| Formula | Symmetry | System | Theory | Remark | ⁵³Cr quadrupole coupling constant [MHz] |
|---|---|---|---|---|---|
| BN | F-43m | Cr on B's site, charge 0, spin 3/2, about C2v symmetry, nucleus: Cr with 4 N at 1.81 to 1.82 Å, part of the defect and with the most spin | DD-PBE0 on HSE06 geometries | not checked against measurements | 47.5 |